DFT results

Task: estimate the r²SCAN molecular dynamics result for the recoil ejection of O from the surface of TiN(100) slab, bare before N was replaced by 2 O at 8.4 per nm² (kick along the outward normal to the O atom, which has 3 O-Ti bonds to the surface and lies 0.21 Å below the highest atom, 0.71 nm² cell at 0 K, one trajectory after a recoil of 11.51 eV).
Answer: force on O at 48.95 fs (positive back toward the surface) 0.89 eV/Å and force on O at 63.02 fs (positive back toward the surface) 0.32 eV/Å